Computed values

DFT-LDA gives ordered TaSe1.5S1.5 (Pm) (remark: doubtful: it includes the strain energy of another functional's geometry) a mixing energy relative to TaSe3 and TaS3 in the P21/m structure of 12.43 meV/atom.
DFT-LDA gives ordered TaSe0.25S2.75 (Pm) (remark: doubtful: it includes the strain energy of another functional's geometry) a mixing energy relative to TaSe3 and TaS3 in the P21/m structure of -6.486 meV/atom.